Computed values

Zr2Pd2InP in I-42d
functional: r2SCAN
mean atomic volume: 20 Å3/atom

monoclinic In$_{3}$GaAl$_{4}$SbAs$_{7}$ in Pm, (100) in-plane biaxial strain of +2.4%
functional: PBEsol
mean atomic volume: 26 Å3/atom